Calculations on the Na–H complex (Na_Sr–H_i) in antiferrodistortive STO (net charge 0 e) with r2SCAN meta-GGA (remark: such values missed their lab check, which had only other elements) yield an initial-state Ti 2p BE shift vs. the perfect crystal (avg. of 2 atoms, 3.0 Å from defect center) of -0.08 eV and an initial-state chemical shift of the strontium 3d binding energy for one atom 3.5 Å from the centre of the defect, referenced to the perfect lattice of 0.06 eV.